DFT results

RPBE on rescaled r2SCAN geometries run on orthorhombic molybdenum mononitride (MoN) (Pnma), bound S–vacancy pair, with the vacancy on the N site, (remark: not checked against measurements; the small cell strains the interstitial, raising its energy) finished: log10 of the vacancies per host atom needed to trap half of the S (100 °C) = -50.6, log10 of the vacancies per host atom needed to trap half of the S (400 °C) = -28.0, log10 of the vacancies per host atom needed to trap half of the S (800 °C) = -17.5
PBEsol on rescaled r2SCAN geometries run on tetragonal TiAlN2 (I41/amd), bound S–vacancy pair, with the vacancy on the Al site, (remark: not checked against measurements; the small cell strains the interstitial, raising its energy; the lone vacancy reconstructs, with one Ti atom moved from its own site to a site of Al) finished: log10 of the vacancies per host atom needed to trap half of the S (100 °C) = -19.7, log10 of the vacancies per host atom needed to trap half of the S (400 °C) = -11.0, log10 of the vacancies per host atom needed to trap half of the S (800 °C) = -6.9
r2SCAN+rVV10 on rescaled r2SCAN geometries run on CoSi (P213), S trapped at a vacancy of Si (remark: not checked against measurements; the small cell strains the interstitial, raising its energy) finished: log10 of the vacancies per host atom needed to trap half of the S (100 °C) = -103.8, log10 of the vacancies per host atom needed to trap half of the S (400 °C) = -57.6, log10 of the vacancies per host atom needed to trap half of the S (800 °C) = -36.2
RPBE on rescaled r2SCAN geometries run on WSi2 (I4/mmm), S trapped at a vacancy of Si (remark: not checked against measurements) finished: log10 of the vacancies per host atom needed to trap half of the S (100 °C) = -85.1, log10 of the vacancies per host atom needed to trap half of the S (400 °C) = -47.4, log10 of the vacancies per host atom needed to trap half of the S (800 °C) = -29.9
PBEsol on rescaled r2SCAN geometries run on cubic ScAl (Pm-3m), bound S–vacancy pair, with the vacancy on the Sc site, (remark: not checked against measurements) finished: log10 of the vacancies per host atom needed to trap half of the S (100 °C) = -12.8, log10 of the vacancies per host atom needed to trap half of the S (400 °C) = -7.7, log10 of the vacancies per host atom needed to trap half of the S (800 °C) = -5.4